DFT results

HSE12s gives ordered AgMg0.5Zn0.5As in P-4m2, #115 (remark: without LO-TO splitting) a highest phonon wavenumber at q = 0 (without LO–TO splitting) of 237 1/cm.
DFT-PBEsol predicts that CsRbSF6 in P3m1, #156 (remark: without LO-TO splitting) has a highest phonon wavenumber at q = 0 (without LO–TO splitting) of 576 1/cm.
optPBE-vdW gives La2Al2TeSe3 in Pm (remark: without LO-TO splitting) a highest phonon wavenumber at q = 0 (without LO–TO splitting) of 300 1/cm.
DFT-HSE06 gives YAu in Cmcm, #63 (remark: without LO-TO splitting) a highest phonon wavenumber at q = 0 (without LO–TO splitting) of 153 1/cm.
DFT-r2SCAN gives Na2SnF6 in P-31m, #162 (remark: without LO-TO splitting) a highest phonon wavenumber at q = 0 (without LO–TO splitting) of 572 1/cm.
GFN1-xTB (tight binding) gives SnSi4Ge2C in Cm (-3% biaxial strain in the (001) plane) (remark: without LO-TO splitting) a highest phonon wavenumber at q = 0 (without LO–TO splitting) of 658 1/cm.
DFT-HSE06 gives ZrGaAl2 in I4/mmm, #139 (at 15 GPa) (remark: without LO-TO splitting) a highest phonon wavenumber at q = 0 (without LO–TO splitting) of 356 1/cm.
DFT-HSE06 predicts that RhAg5 in P4/mmm, #123 (remark: without LO-TO splitting) has a highest phonon wavenumber at q = 0 (without LO–TO splitting) of 177 1/cm.